Calculated properties

the breaking of the Si-N bond in a cluster model of SiCN, SiF3-N(CH3)2, on reaction with HF in the aqueous phase (3 further explicit waters, etchant at 1 mol/L, associative path) was studied in ωB97M-V/C-PCM//B3LYP-D4 (remark: this method missed its lab check; rough, as its top isn't a saddle; ωB97M-V's Si-N barriers are far below those from measured etch rates), where its Gibbs energy barrier at 25 °C (largest rise from the reactants or any minimum reached first) equals 58.7 kJ/mol and its log10 of the Eyring rate per bond in s⁻¹ (25 °C, 1 mol/L of etchant) equals 2.5.
Within LDA + Kubo-Greenwood on PBEsol geometries, a-Cr3Si (melt-quenched, begun with parallel moments, atoms at rest) (remark: the same calculation in PBEsol missed its lab check on glasses; from only one cell; a learned potential made the glass) is found to have a residual resistivity of one spin channel alone (spin parallel to the starting moments) of 280 μΩ cm and a residual resistivity of one spin channel alone (spin antiparallel to the starting moments) of 280 μΩ cm.
Cd on Si's site in alpha-quartz SiO2 (P3221) (charge +1, spin 3/2, about C1 symmetry, nucleus: O with 2 Si at 1.61 to 1.63 Å, 5.04 Å from the atom with the most spin) was studied in DFT-HSE06 (remark: a lower, rearranged state exists), where its principal ¹⁷O hyperfine value (smallest in size) equals 3.79 MHz, its principal ¹⁷O hyperfine value (middle in size) equals 3.83 MHz, its principal ¹⁷O hyperfine value (largest in size) equals -15.5 MHz and its core-polarization part of the isotropic ¹⁷O hyperfine coupling equals 5.29 MHz.
Within PBEsol on HSE06 geometries, an aluminum-for-hafnium substitution complexed with a scandium-for-hafnium substitution (Al_Hf–Sc_Hf) in ordered Hf0.5Zr0.5O2 (#7) (polar orthorhombic phase, Hf and Zr in alternate (001) planes, charge -1, spin 1/2, about C1 symmetry, nucleus: O with 1 Al at 1.99 Å, 1 Hf at 2.05 Å and 1 Zr at 2.19 Å, 2.33 Å from the atom with the most spin) (remark: this charge is never the stable one) is found to have an isotropic ¹⁷O hyperfine coupling a of -32.2 MHz, an axial ¹⁷O hyperfine coupling b (A∥ = a + 2b) of -38.3 MHz, a quadrupole coupling eQVzz/h of ¹⁷O of -2.97 MHz and a net spin on the atom (in its Voronoi cell) of 0.245 electrons.
Within DFT-PBEsol, a (111)-oriented rock-salt MgO/ZnO superlattice (2 and 2 cation planes in turn, stress-free, space group R-3m, pseudocubic axes a ≤ b ≤ c, single domain at 0 K and fixed strain) (remark: not checked against measurements; r2SCAN+rVV10 misses the rise in permittivity seen in real (Be,Mg)O films) is found to have a mean static permittivity of 16.6, a static permittivity normal to the layers of 14.7, a static permittivity along a of 16.6, a static permittivity along b of 16.6 and a static permittivity along c of 16.6.
A surface Al atom (bonded to 3 O, and to F of the adsorbate; 0.4 Å above the adsorbate-free surface's top heavy atom) beside intact adsorbed SiF2 on clean α-Al2O3(0001) (coverage 0.73 per nm²) was studied in HSE06 ΔSCF on r2SCAN+rVV10 geometries (remark: its lab check passed, but had no case like this; partly dissociated, with a bond stretched by over 18%; its calibration, in a metal, may not carry over; at best metastable, as a reacted form is lower), where its core-level Al 2p3/2 binding energy (from the vacuum level of the adsorbate-free surface, calibrated to one measured line) equals 79.36 eV.
Within TASK, N on Si's site near the interface of pseudomorphic Si0.75Ge0.25 on Si(001) (3.1 Å into the Si0.75Ge0.25 from interface 1, at a site bonded to 4 Si) (remark: one site in one model; the same calculation in HSE06 missed its lab check) is found to have a transition level above valence band of Si0.75Ge0.25 (0/-1) of 0.51 eV.
Within optB88-vdW//rev-vdW-DF2, the surface reaction MoOCl4_ad → MoOCl3_ad + Cl_ad on Si-terminated Mo3Si(110) in the presence of 5.2 coadsorbed I per nm² (1.35 nm² cell) (remark: the same calculation in rev-vdW-DF2 missed its lab check on clean surfaces' barriers; only an estimate, as no saddle converged; it binds differently on the clean surface) is found to have an energy of the transition state less that on the clean surface, both relative to the gas of 1.50 eV.
Within LDA + Landauer transport, the Mn impurity in the Σ = 7 (0001) twist grain boundary of hcp ruthenium (substituting for Ru, 2.26 solute atoms per nm²) (remark: the same calculation in r2SCAN missed its lab check on pure metals' clean boundaries; the functionals differ widely on the added resistance; what a magnetic solute adds depends strongly on the functional; may not be converged) is found to have a specific resistance of one spin channel alone (spin up) of 1.28 fΩ m² and a specific resistance of one spin channel alone (spin down) of 1.39 fΩ m².
A surface O atom (bonded to 4 Mg, and to C of the adsorbate; 0.5 Å above the adsorbate-free surface's top heavy atom) beside intact adsorbed hexafluoroacetylacetone (enol) on pristine MgO(100) (coverage 0.71 per nm²) was studied in HSE06 ΔSCF on r2SCAN+rVV10 geometries (remark: its lab check passed, but had no case like this; at best metastable, as a reacted form is lower; a bond of the surface opens), where its core-level O 1s binding energy (from the vacuum level of the adsorbate-free surface, calibrated to one measured line) equals 536.07 eV and its core-level O 1s binding-energy shift (relative to the substrate's own line) equals 2.38 eV.
Within rev-vdW-DF2, the band of the C-C stretch of CH3 bonded to C (mixed with the N-C stretch of CH2 bonded to C and N; the lower in wavenumber of 2 such; 3 modes per cell) at the reacting site after the step Si-H* + Hf(NEtMe)4 → Si-Hf(NEtMe)3* + HNEtMe on (111) face of silicon with one hydrogen atom chemisorbed on each outermost atom (1.2 nm² cell) (remark: not checked against measurements; the product may have lower forms) is found to have an infrared intensity (per cell, field normal to the surface) of 4.3 km/mol.
Within DFT-r2SCAN, fluorine at an interstitial site (F_i) in osmium (#194) (most stable site, F next to 4 Os) is found to have a Bader charge of F of -0.67 e and a Bader volume of F of 6.4 Å³.
Ge(111), each top Ge atom capped by one H, after adsorption of 1.6 HCl nm⁻² (1.25 nm² cell) was studied in r2SCAN+rVV10 (remark: a rebuilt layer, which a real surface needn't reach), where its mean Bader charge (added H bonded to 1 Cl) equals 0.33 e and its mean H-Cl bond length (added H bonded to 1 Cl) equals 1.297 Å.
the insertion channel of the gas-phase SiF2 + SiH(CH3)3 reaction leading to CH3Si(CH3)2SiHF2 was studied in r2SCAN-D4//ωB97X-D3(BJ), where its reaction enthalpy at 298 K equals -139.2 kJ/mol.
Within r2SCAN+rVV10, the reaction Al-N-H* + AlCl3 → Al-N-AlCl2* + HCl (next cycle's ligand exchange; following N-H* + AlMe3 → N-AlMe2* + CH4 and then N-AlMe2* + NH3 → N-AlMe(NH2)* + CH4 and then N-AlMe(NH2)* + NH3 → N-Al(NH2)2* + CH4; the grafted Al is bonded to one N and two NH2 of the surface) on β-Si3N4(0001) with respective NH2 and NH surface densities of 6.0 and 6.0 nm⁻² (1.50 nm² cell) is found to have a change in the cell's outward dipole (after the step, with any gaseous product gone, from the surface before the step) of -1.01 e Å.
The reaction Sn(OiPr)2* + F* + iPrOH(g) → Sn(OiPr)3* + HF(g) at a top Sn atom (originally bonded to 5 O and 1 F) on fluorinated rutile SnO2(110) surface with F coverage of 9.3 nm⁻² (1.29 nm² cell) was studied in rev-vdW-DF2//r2SCAN+rVV10 (remark: not checked against measurements; a state may be metastable; sensitive to the slab's thickness), where its reaction energy of the ligand's uptake equals 0.47 eV.
A nitrogen-for-oxygen substitution (N_O) in monoclinic zirconia (on the O site with 3 Zr neighbours at a mean 2.09 Å, net spin 1 μB at charge +4 and 0 μB at charge +3, in a metastable form at charge +3) was studied in DD-r2SCAN (remark: it has rearranged away from the named sites; one charge is never the lowest (negative U)), where its transition level above valence band (+4/+3) equals 2.22 eV and its transition level below conduction band (+4/+3) equals 3.79 eV.
A titanium-for-gallium substitution complexed with the gallium vacancy (Ti_Ga–V_Ga) in beta-gallium oxide (charge +1, spin 1/2, on the Ga site with 4 O at a mean 1.84 Å and the Ga site with 4 O at a mean 1.84 Å, about C2 symmetry, nucleus: Ti with 6 O at 1.86 to 2.05 Å, part of the defect, 3.67 Å from the atom with the most spin) was studied in DD-PBE0 on HSE06 geometries (remark: not checked against measurements; the ground state is unsure; may be spin-contaminated), where its quadrupole coupling eQVzz/h of ⁴⁷Ti equals 18.6 MHz.
Within LDA + Kubo-Greenwood on PBEsol geometries, randomly distributed substitutional Al on Ni sites in trinickel aluminide (#221) (12.0 per 100 lattice sites, or 16% of the Ni sites, begun with parallel moments, atoms at rest, averaged over directions) (remark: spin-orbit coupling, which is left out, would probably raise it; any ferromagnetism of this host is weak, and may not be real) is found to have a residual resistivity of one spin channel alone (spin parallel to the starting moments) of 280 μΩ cm and a residual resistivity of one spin channel alone (spin antiparallel to the starting moments) of 280 μΩ cm.
An O atom (bonded to 1 In and 2 Ga; 3.00 Å from the defect) at interstitial H (charge -1; as H on metal; nearest metals Ga at 1.7 Å, In at 2.1 Å, Ga at 2.5 Å, Ga at 3.1 Å and Ga at 3.4 Å) in amorphous InGaO_x (In/Ga = 1/2) was studied in LAK on r2SCAN geometries (remark: such values missed their lab check; a learned potential made the glass; usually not the lowest form at this charge), where its quadrupole coupling C_Q of ¹⁷O equals 3.77 MHz.
Si3Ge (P-4m2) with Sb on 1.56% of the Ge sites (1.9×10²⁰ cm⁻³) (ordered alloy, periodic array of neutral dopants, at the undoped r2SCAN lattice, no spin-orbit coupling) was studied in DFT-r2SCAN (remark: not checked against measurements), where its band velocity relative to the undoped band's (corrected for the array's band folding, at the Fermi surface) equals 1, its spectral weight kept by the unfolded band (at the Fermi surface) equals 98 %, its share of the band on Sb (at the Fermi surface) equals 2.0 % and its share of the band on the replaced atom before doping (at the Fermi surface) equals 0.6 %.
the aqueous [Zr(C10H14N2O8)(H2O)2]²⁺ ion (dodecahedral, singlet, ligand bound by 2 amine N and 4 carboxyl O, protonated at carboxyl O ×2; ligand, in any protonation state: ethylenediaminetetraacetate) was studied in ωB97M-V/SMD//B3LYP-D4 with no outer waters, where its intrinsic atomic orbital charge on Zr equals 1.74 e, its intrinsic atomic orbital charge on the ethylenediaminetetraacetate ligand equals -0.18 e, its mean intrinsic atomic orbital charge per water ligand equals 0.22 e and its intrinsic atomic orbital charge on the most positive H equals 0.455 e.
Within LDA on r2SCAN+rVV10 geometries, a shorted parallel-plate capacitor made of (0001)-oriented WZ AlN and (111)-oriented, titanium-terminated TiN electrodes (8 cation planes thick, rock-salt TiN strained to fit the film, abrupt single-domain model, with 1/3 N added for each outermost cation at its top interface, polarized away from the top interface) (remark: not checked against measurements; sensitive to spin in the reference capacitor) is found to have a shift of the top interface's electron barrier from the stoichiometric interface's of 0.71 eV.
A lanthanum-for-hafnium substitution complexed with an yttrium-for-hafnium substitution (La_Hf–Y_Hf) in baddeleyite-type hafnium oxide (charge -1, spin 1/2, about C1 symmetry) was studied in PBEsol on HSE06 geometries (remark: this charge is never the stable one), where its net spin on all the Hf atoms equals -0.01 electrons, its net spin on all the La atoms equals 0.04 electrons, its net spin on all the O atoms equals 0.97 electrons and its net spin on all the Y atoms equals -0.01 electrons.
A free-standing (10-10) slab, 1.14 nm thick, of Cu2Al3 (#164) (10 atomic layers, both faces Al-terminated) was studied in RPBE on rescaled r2SCAN geometries, where its density of states at the Fermi level equals 0.324 states/(eV atom).
the aqueous cleavage of the In-O bond of In(OH)2(H2O)-OSn(OH)3 (a cluster model of an oxide of In, Ga, Zn or Sn, such as IGZO or ITO) by water (3 further explicit waters, in pure water, hydrolysis) was studied in ωB97M-V/SMD//B3LYP-D4 (remark: this method missed its lab check; includes the metal's uptake of water; the metal may hold too few waters; forms with a further bridge, which can be much lower, were left out), where its electronic energy of the reactant complex relative to the separated reactants equals -154.5 kJ/mol, its electronic energy of the transition state relative to the separated reactants (In-O breaks) equals -109.8 kJ/mol and its electronic energy of the product complex relative to the separated reactants equals -119.2 kJ/mol.
Within B2GP-PLYP-D3(BJ)//ωB97X-D3(BJ), the gas-phase dissociation AsH(NEt2)2 → As(NEt2)2 + H (remark: not checked against measurements) is found to have a bond dissociation energy at 0 K of 2.74 eV.
scandium trialuminide (#221) (L12 structure, under a constant hydrostatic pressure of 4 GPa, in tension along [111], other stresses relaxed, stress and strain counted from the hydrostatic state) was studied in DFT-r2SCAN (remark: past the first instability in r2SCAN), where its strain enthalpy (at 17.5% tensile strain) equals 227.4 meV/atom, its strain enthalpy (at 20% tensile strain) equals 277.5 meV/atom, its strain enthalpy (at 22.5% tensile strain) equals 327.7 meV/atom, its strain enthalpy (at 25% tensile strain) equals 377.6 meV/atom, its strain enthalpy (at 27.5% tensile strain) equals 427.3 meV/atom and its strain enthalpy (at 30% tensile strain) equals 476.8 meV/atom.
the reaction SiH2I2* → SiH2I* + I* on Mo(111) was studied in optB88-vdW//rev-vdW-DF2 (remark: the same calculation in rev-vdW-DF2 missed its lab check; it probably has a faster way to split; the saddle is mainly another motion than the bond's breaking; a reactant or product has no intact minimum; further bonds break past the saddle), where its activation barrier from the adsorbed reactant equals 0.01 eV and its energy of the transition state relative to the gas-phase reactant equals -1.33 eV.
An O atom (neighbours Zn at 1.93 Å (which has 4 O), Zn at 1.96 Å (4 O), Zn at 2.00 Å (4 O), In at 2.15 Å (5 O)) in amorphous InZnO_x (In/Zn = 1/5) (defect-free, quenched sample 3, 1 eV broadening, energy scale calibrated to ZnO's measured peak) was studied in r2SCAN with a full core hole (remark: such values missed their lab check; a learned potential made the glass), where its peak energy of the O K-edge absorption (5th of 5 peaks) equals 543.7 eV.
Within TASK on r2SCAN geometries, InAs (F-43m) with F on 3.12% of the As sites (5.6×10²⁰ cm⁻³) (periodic array of neutral dopants, at the undoped r2SCAN+rVV10 lattice, site symmetry mm2, no spin-orbit coupling) (remark: not checked against measurements) is found to have a shift of the valence band edge on doping (aligned at the host's cores) of -0.071 eV, a spectral weight kept by the valence band edge of 88 %, a share of the valence band edge on F of 0.2 %, a shift of the conduction band edge on doping (aligned at the host's cores) of 0.257 eV, a spectral weight kept by the conduction band edge of 79 % and a share of the conduction band edge on F of 0.3 %.
polar o-ZrO2 co-doped on the cation sublattice with Al (6.25%) and Ta (6.25%) ((001) film at 0% biaxial strain, one quasi-random Zr28Al2Ta2O64 cell, uniform polarization reversal with oxygen crossing the cation planes, through Pbcm) was studied in DFT-PBEsol (remark: not checked against measurements), where its switching barrier equals 135.5 meV per formula unit, its energy of the reversed state relative to the start, with the dopants left in place equals 2.4 meV per formula unit and its spontaneous polarization (half the charge switched along c) equals 74.2 μC/cm².